Simulation summary

We ran DFT (r2SCAN) on cubic zirconium mononitride (ZrN) [Fm-3m, No. 225] (under a constant hydrostatic pressure of 8 GPa, in tension along [111], other stresses relaxed, stress and strain counted from the hydrostatic state) (remark: past the first instability in r2SCAN) and found that its smallest zirconium–nitrogen separation at maximum stress between atoms that were neighbours at zero strain is 2.56 Å and its d_max(Zr–N) at peak stress over pairs that are neighbors at zero strain is 2.56 Å.